{"formula": "Hf3Fe8In", "sg": "R3m", "xc": "r2SCAN", "number of electrons in occupied 5p states per In atom": 2.7, "occupied In 5p band centre relative to E_F [eV]": -3.44}
{"formula": "Ba4SrU3O12", "sg": "C2", "xc": "r2SCAN+U", "number of electrons in occupied 5p states per Ba atom": 5.9, "occupied Ba 5p band centre relative to the VBM [eV]": -13.84, "number of electrons in occupied 6d states per U atom": 1.6, "occupied U 6d band centre relative to the VBM [eV]": -5.30, "number of electrons in occupied 5f states per U atom": 2.7, "occupied U 5f band centre relative to the VBM [eV]": -2.58}
{"formula": "LaYSb", "sg": "I4/mmm", "xc": "r2SCAN+rVV10", "number of electrons in occupied 5d states per La atom": 2.2, "occupied La 5d band centre relative to E_F [eV]": -1.91, "number of electrons in occupied 4f states per La atom": 0.1, "occupied La 4f band centre relative to E_F [eV]": -1.66, "number of electrons in occupied 4d states per Y atom": 2.1, "occupied Y 4d band centre relative to E_F [eV]": -1.62}
{"formula": "BiScIn2S6", "sg": "P21/m", "xc": "r2SCAN+rVV10", "number of electrons in occupied 5p states per In atom": 1.6, "number of electrons in occupied 3p states per S atom": 4.7, "occupied S 3p band centre relative to the VBM [eV]": -1.94}
{"formula": "SrPd2Sn4", "sg": "Pnma", "xc": "r2SCAN", "number of electrons in occupied 4d states per Pd atom": 9.3, "occupied Pd 4d band centre relative to E_F [eV]": -3.54, "number of electrons in occupied 5s states per Sn atom": 1.6, "occupied Sn 5s band centre relative to E_F [eV]": -7.27, "number of electrons in occupied 5p states per Sn atom": 2.7, "occupied Sn 5p band centre relative to E_F [eV]": -3.14}
{"formula": "BaAs2O6", "sg": "C2/c", "xc": "r2SCAN", "number of electrons in occupied 5p states per Ba atom": 5.9, "occupied Ba 5p band centre relative to the VBM [eV]": -9.92, "number of electrons in occupied 4s states per As atom": 0.6, "occupied As 4s band centre relative to the VBM [eV]": -8.92, "number of electrons in occupied 4p states per As atom": 1.2, "occupied As 4p band centre relative to the VBM [eV]": -4.89}
{"formula": "TlFeBr3", "sg": "Pnma", "xc": "r2SCAN+U+rVV10", "number of electrons in occupied 6s states per Tl atom": 1.9, "occupied Tl 6s band centre relative to the VBM [eV]": -3.56, "number of electrons in occupied 6p states per Tl atom": 0.9, "number of electrons in occupied 3d states per Fe atom": 6.2, "occupied Fe 3d band centre relative to the VBM [eV]": -3.68, "number of electrons in occupied 4p states per Br atom": 5.5}
{"formula": "RbLiCd3O4", "sg": "Cm", "xc": "r2SCAN", "number of electrons in occupied 4p states per Rb atom": 5.9, "occupied Rb 4p band centre relative to the VBM [eV]": -9.86, "number of electrons in occupied 4d states per Cd atom": 9.9, "occupied Cd 4d band centre relative to the VBM [eV]": -6.57, "number of electrons in occupied 2p states per O atom": 5.3, "occupied O 2p band centre relative to the VBM [eV]": -1.54}
{"formula": "LaCo2Zn", "sg": "Pmma", "xc": "r2SCAN", "number of electrons in occupied 3d states per Zn atom": 9.9, "occupied Zn 3d band centre relative to E_F [eV]": -7.37}
{"formula": "SrCaNi4Ge2", "sg": "P-6m2", "xc": "r2SCAN", "number of electrons in occupied 3d states per Ni atom": 9.0, "occupied Ni 3d band centre relative to E_F [eV]": -1.88, "number of electrons in occupied 4s states per Ge atom": 1.5, "occupied Ge 4s band centre relative to E_F [eV]": -9.46, "number of electrons in occupied 4p states per Ge atom": 3.6, "occupied Ge 4p band centre relative to E_F [eV]": -3.51}
{"formula": "AgZnGa5", "sg": "C2/c", "xc": "r2SCAN", "number of electrons in occupied 4d states per Ag atom": 9.6, "occupied Ag 4d band centre relative to E_F [eV]": -5.85, "number of electrons in occupied 3d states per Zn atom": 9.9, "occupied Zn 3d band centre relative to E_F [eV]": -7.75, "number of electrons in occupied 4s states per Ga atom": 1.3, "occupied Ga 4s band centre relative to E_F [eV]": -5.69}
{"formula": "TlCuTiSe3", "sg": "P21/m", "xc": "r2SCAN", "number of electrons in occupied 6s states per Tl atom": 1.9, "occupied Tl 6s band centre relative to the VBM [eV]": -5.19, "number of electrons in occupied 6p states per Tl atom": 0.9, "number of electrons in occupied 3d states per Cu atom": 9.7, "occupied Cu 3d band centre relative to the VBM [eV]": -2.69, "number of electrons in occupied 3d states per Ti atom": 2.7}